First-principles data

According to r2SCAN, the (101) surface plane of Ga$_2$CuLa in Cmmm has a surface energy of 1.2 J/m2.
According to r2SCAN, Hg$_2$MgSe$_3$ in Imm2 has a calculated band gap of 0.5 eV.
According to r2SCAN, Al$_2$NiY in Cmcm has a bulk modulus of 97 GPa.
At the r2SCAN level, Ni$_5$Co$_3$ in P2/m shows a volume of 11 Å³/atom.